1. Si2CN4 (Aea2), P interstitial: DFT (r2SCAN) minimum P–C interatomic distance in charge state -3 1.88 Å